EuCd2As2 (P-3m1)
functional: GGA-PBEsol
spin polarisation of the electronic states near the Fermi level: 75.34 %
largest single-site spin moment (m_max): 6.767 μ_B

Heusler TiCo2Sn
functional: GGA-PBE
remark: doubtful: the average over energy may be far from the value at the Fermi level itself, and can even change the other way
spin polarisation of the electronic states near the Fermi level: 78.02 %

Heusler TiAlRu2, point defect Fe_Ru, 1 in 16
functional: GGA-PBEsol
remark: doubtful
spin polarisation of the electronic states near the Fermi level: -13.12 %

LiLaVO4 (P4/nmm, no. 129), (100) slab, 5.7 Å film
functional: r2SCAN meta-GGA
remark: doubtful: differences from other cells or methods may come from unequal k-meshes, smearings or other settings
spin polarisation of the electronic states near the Fermi level: 99.98 %

L12 Ni3Fe, (111) slab, 8.1 Å film
functional: DFT-LDA
remark: doubtful
spin polarisation of the electronic states near the Fermi level: -66.30 %

SbVSe4 (P2/m, no. 10), 2D sheet, 2 layers
functional: GGA-PBE
remark: doubtful
spin polarisation of the electronic states near the Fermi level: 41.92 %

CoFe (P-6m2), (11-20) surface, 8.7 Å film
functional: GGA-PBEsol
remark: doubtful
spin polarisation of the electronic states near the Fermi level: -72.70 %

MnCo2Ge (Fm-3m, no. 225), point defect v_Ge^{×}, 32-atom cell
functional: GGA-PBE
remark: doubtful
spin polarisation of the electronic states near the Fermi level: 62.92 %

Cu (copper), (110)-oriented slab, about 9 Å thick, with Ni for the outermost Cu
functional: r2SCAN meta-GGA
spin polarisation of the electronic states near the Fermi level: -62.62 %
largest single-site spin moment (m_max): 0.601 μ_B

Heusler VMn2Al (Fm-3m, no. 225), point defect Ga_Al, 12.5% Ga
functional: PW91
remark: doubtful: the average over energy may be far from the value at the Fermi level itself, and can even change the other way
spin polarisation of the electronic states near the Fermi level: -70.63 %

cubic cobalt hexafluorozirconate, point defect Ta_Zr, 1 in 4
functional: r2SCAN meta-GGA
spin polarisation of the electronic states near the Fermi level: -91.08 %
net spin magnetization integrated over the cell: 11 μ_B
largest single-site spin moment (m_max): 2.453 μ_B

In, (001) film, about 12 Å thick, with Fe for the outermost In
functional: GGA-PBEsol
spin polarisation of the electronic states near the Fermi level: -59.50 %
largest single-site spin moment (m_max): 2.301 μ_B

rutile CrO2 (P42/mnm), (001) surface, 7.2 Å film
functional: GGA-PBEsol
remark: doubtful: the average over energy may be far from the value at the Fermi level itself, and can even change the other way
spin polarisation of the electronic states near the Fermi level: 83.12 %

Co3Cu (Pm-3m, no. 221), (111) slab, 4.1 Å film
functional: PW91
remark: doubtful
spin polarisation of the electronic states near the Fermi level: -57.38 %

Fe4Co (C2/m, no. 12), (100) slab, 5.7 Å film
functional: GGA-PBEsol
spin polarisation of the electronic states near the Fermi level: -60.20 %
largest single-site spin moment (m_max): 2.811 μ_B

CoAuCuIn (F-43m, no. 216)
functional: r2SCAN meta-GGA
remark: doubtful
spin polarisation of the electronic states near the Fermi level: -40.58 %
largest single-site spin moment (m_max): 1.645 μ_B

BaFe2OS2 (Pmmn, no. 59), (100) slab, 7.7 Å film
functional: GGA-PBEsol
remark: doubtful
spin polarisation of the electronic states near the Fermi level: -9.04 %

CoPtAgAl (F-43m, no. 216), (110) slab, 4.3 Å film
functional: GGA-PBEsol
spin polarisation of the electronic states near the Fermi level: -58.63 %

TiO2, (110) film, about 10 Å thick, with Se for the outermost O
functional: GGA-PBEsol
spin polarisation of the electronic states near the Fermi level: 25.24 %
largest single-site spin moment (m_max): 0.219 μ_B

HfCo2 (Fd-3m, no. 227), point defect Pt_Co, 1 in 16
functional: GGA-PBEsol
remark: doubtful
spin polarisation of the electronic states near the Fermi level: -17.27 %
net spin magnetization integrated over the cell: 5.316 μ_B
largest single-site spin moment (m_max): 0.423 μ_B

CoAgAl2 (P4mm), (110) surface, 4.5 Å film
functional: GGA-PBEsol
remark: doubtful
spin polarisation of the electronic states near the Fermi level: -2.54 %

fct CoPt, (110) slab, 11.3 Å film
functional: GGA-PBE
remark: doubtful
spin polarisation of the electronic states near the Fermi level: -75.02 %

Nb3Co3Ge2Si (P-62m)
functional: revPBE
spin polarisation of the electronic states near the Fermi level: -2.31 %
largest single-site spin moment (m_max): 0.430 μ_B

MnAu (Pm-3m), Cr substituting for Mn, 1 in 16
functional: GGA-PBEsol
remark: not the ground state
spin polarisation of the electronic states near the Fermi level: -40.71 %
largest single-site spin moment (m_max): 3.823 μ_B